DFT results

ordered Hf₁.₅Zr₀.₅Ge₀.₅Si₀.₅ (space group C2) by PET-MAD-S 1.6 (machine-learned potential) -> average volume per atom 19.1 A^3/atom
Ga₄NAs₂Sb (space group I-4) by PBEsol -> average volume per atom 20.5 A^3/atom
Ge₂Sn (space group I-4m2) by WC -> average volume per atom 26.7 A^3/atom
InAl4P4As (space group R3m), -1% uniaxial strain along [1-100] by r2SCAN -> average volume per atom 21.9 A^3/atom
HfTiMoAu (space group P4mm) by LDA -> average volume per atom 16.7 A^3/atom
PdFe₅Pt₂ (space group I4/mmm) by mBEEF -> average volume per atom 13.2 A^3/atom
ordered Hf₀.₅Zr₀.₅SiO₄ (space group I-4), (001) plane strained biaxially by -2.4% by optPBE-vdW -> average volume per atom 9.8 A^3/atom
Zn₂PdLaCa (space group Imm2), (100) plane strained biaxially by +1.2% by r2SCAN -> average volume per atom 22.8 A^3/atom
PbCdS₂ (space group P4/mmm) by r2SCAN -> average volume per atom 23.5 A^3/atom
InCaSeS (space group R3m) by PBEsol -> average volume per atom 23.9 A^3/atom
BaBeSbH (space group P3m1) by PBEsol -> average volume per atom 20.4 A^3/atom
InSc₂YN₄ (space group Pmm2), (010) plane strained biaxially by -1% by optPBE-vdW -> average volume per atom 12.7 A^3/atom